Computed values

1. pristine Si(001)(2×1), band of the antisymmetric Si-Cl stretch of Cl bonded to Si (one mode per cell) at the reacting site after the step SiCl2(g) → SiCl2* (at the two atoms of one dimer (bare Si and bare Si)), cell area 2.4 nm²: rev-vdW-DF2 (remark: not checked against measurements; the product may have lower forms) out-of-plane IR intensity per cell 0.0 km/mol
2. α-cristobalite SiO2(101) slab bearing 4.9 NH2 per square nanometer of surface, band of the N-H stretch of NH2 bonded to Hf and Si (the higher in wavenumber of 2 such; one mode per cell) at the reacting site after the step N-H* + HfCl4 → N-HfCl3* + HCl, cell area 1.6 nm²: rev-vdW-DF2 (remark: not checked against measurements; one of several forms of this termination; the product may have lower forms) out-of-plane IR intensity per cell 9.2 km/mol